Computed values

A (101) slab of BaRh2B2 (barium rhodium boride) (I4/mmm, No. 139) (3.7 Å film) was studied in PBEsol, where its work function equals 4.2 eV.